cubic Sc2O3 (space group Ia-3), F on O's site next to N on O's site, charge 0 by r²SCAN (remark: such values missed their lab check, which had only other elements) -> initial-state Sc 2p core-level binding-energy shift relative to the perfect crystal, averaged over 2 atoms 1.7 Å from the defect center -0.32 eV, initial-state Sc 2p core-level binding energy shift relative to the pristine crystal for an atom 2.9 Å from the defect center 0.16 eV, initial-state Sc 2p core-level binding-energy shift relative to the perfect crystal (single atom 3.1 Å from the defect center, lower value of the 2 inequivalent sites at that distance) -0.48 eV, Sc 2p BE shift vs. defect-free bulk in the initial-state approximation (single atom 3.1 Å from the defect centre, higher-valued of 2 environments at this distance) 0.19 eV, initial-state Sc 2p core-level binding energy shift relative to the pristine crystal for an atom 3.2 Å from the defect center -0.44 eV